Compound; Symmetry; System; Functional; Remark; Result; observed
MoReSn2S8; P-6m2; point defect Al_Sn, 12.5% Al doping; r2SCAN+D3(BJ); -; density of states within about 0.4 eV of the Fermi level 0.194 states/eV per atom; -
(110)-oriented MgSc3Ir2 surface; P4/mmm; thickness t = 8.8 Å; r2SCAN+SOC; doubtful; density of states within about 0.2 eV of the Fermi level 0.785 states/eV per atom; -
moganite (SiO2); C2/c; point defect H_O (site 1 of 3), 1-in-24 replacement; r2SCAN; -; "calculated widest gap near the Fermi level 3.433 eV; calculated gap between filled and empty levels 2.247 eV"; undoped SiO2 (phase not stated): band gap 9.0 eV (indirect)
Mg2YAu2; I4/mmm; point defect Ag_Au, 1-in-10 replacement; r2SCAN+SOC; -; density of states within about 0.4 eV of the Fermi level 0.506 states/eV per atom; -
Rb2ReCl6; Fm-3m; neutral point defect V_Cl, relative to the pure elements, supercell of 36 atoms; PET-OMat-S (machine-learned potential); not the ground state; formation energy 2.89 eV; -
Al7P4Sb2As; P1; -; r2SCAN; -; mean distance from As to its 4 nearest neighbours 2.466 Å; -
LaRhBN; P4/nmm; Gd substituting for La, 1 in 8; r2SCAN; -; substitution energy 0.10 eV; -
AgAuCu2In8; I4/mmm; -; optB88-vdW; -; density of states within about 0.4 eV of the Fermi level 0.357 states/eV per atom; -
RbMnCl3; P4/mbm; -; PBEsol; not the ground state; net magnetic moment 1.00 μB per atom; -
Hf2NiCu3Ga2; P3m1; neutral Ga vacancy (next to 6 Cu), 32-atom cell; r2SCAN-L; -; density of states within about 0.4 eV of the Fermi level 0.485 states/eV per atom; -
RuB; P-6m2; -; MS1; -; density of states within about 0.4 eV of the Fermi level 0.272 states/eV per atom; -
(001)-oriented Zn2SiF8 surface; C2/m; thickness t = 8.5 Å; HISS; -; ionization potential 10.97 eV; -
L12 Fe3Ni; Pm-3m; -; PBEsol; -; net magnetic moment 1.55 μB per atom; -
1T-VS2; -; -; HSE06+D3(BJ); -; "density of states within about 0.4 eV of the Fermi level 0.056 states/eV per atom; spin polarisation near the Fermi level 42.50 %; largest spin moment on one atom 1.137 μB"; -
Sc3SiSe; -; slab cut parallel to the (100) plane, roughly 15 angstroms thick, using the ordered phase's crystallographic axes; HISS; -; calculated band gap 0.00 eV; -
Ga5Al3Se7S; P3m1; P substituting for Se (site 3 of 7), 3.57% P; rVV10; -; "net spin moment of the cell 1 μB; largest spin moment on one atom 0.219 μB"; -